CaRuO4 in I41/a, No. 88, biaxially strained by +1% in the (001) plane; DFT (r2SCAN); lowest zone-center optical phonon frequency (negative if imaginary) 75.78 cm-1